compound; symmetry; system; method; remark; result
silicon-I; -; Pt_Si–S_Si, total magnetic moment 1 μB for q = -1 and 0 μB for q = -2, metastable configuration at q = -1; HISS; "it has rearranged away from the named sites; one charge is never the lowest (negative U); such values missed their lab check"; "vertical emission energy if radiative (electron capture at charge -1) 0.49 eV; vertical photoionization energy (electron release from charge -2) 1.09 eV; vertical emission energy if radiative (hole capture at charge -2) 0.33 eV; vertical photoionization energy (hole release from charge -1) 0.93 eV"
wurtzite aluminum nitride; P6_3mc; Hf_Al–V_N, total magnetic moment 1 μB for q = +1 and 2 μB for q = 0; HISS; such values missed their lab check; "vertical emission energy if radiative (electron capture at charge +1) 1.98 eV; vertical photoionization energy (electron release from charge 0) 3.56 eV; vertical emission energy if radiative (hole capture at charge 0) 3.06 eV; vertical photoionization energy (hole release from charge +1) 4.64 eV"
α-alumina; -; point defect Cu_i, total magnetic moment 1 μB for q = +2 and 0 μB for q = +1; r²SCAN; such energies were too low in their lab check; "vertical emission energy if radiative (electron capture at charge +2) 3.66 eV; vertical photoionization energy (electron release from charge +1) 6.39 eV; vertical emission energy if radiative (hole capture at charge +1) 0.76 eV; vertical photoionization energy (hole release from charge +2) 3.49 eV"
wurtzite GaN; P63mc; F on N's site next to Ge on Ga's site, net spin 1 μB at charge +2 and 0 μB at charge +1; DD-r2SCAN; "one charge is never the lowest (negative U); the pair isn't bound at some charges; such values missed their lab check"; "vertical emission energy if radiative (electron capture at charge +2) 0.96 eV; vertical photoionization energy (electron release from charge +1) 3.01 eV; vertical emission energy if radiative (hole capture at charge +1) 0.68 eV; vertical photoionization energy (hole release from charge +2) 2.73 eV"